PET-OMAD-S (machine-learned potential) predicts that AuRhSe2 in R-3m, #166 has a formation energy per atom of -0.26 eV atom⁻¹.

PBEsol predicts that Mn2AlB2 MAB phase in Cmmm (-1% uniaxial strain along [100]) (remark: without LO-TO splitting) has a highest-frequency Γ mode without LO–TO splitting of 935 cm⁻¹.